First-principles data

| Formula | Symmetry | Theory | Result |
|---|---|---|---|
| FeLiF₄ | P1̄ | r2SCAN | E_f -2.77 eV/atom |
| BaFeO4 | I41/amd | PBE | crystal density 3.95 g/cc; energy relative to competing phases -68 meV atom⁻¹; cohesive energy of the solid 4.97 eV/atom |
| Ni₆Bi₂O₁₁ | P1̄ | r²SCAN+U | cell volume per atom 11.3 Å³/atom |
| BaH₃BO₄ | P6₃ | r²SCAN+rVV10 | crystal density 3.90 g/cc; cohesive energy of the solid 5.03 eV/atom |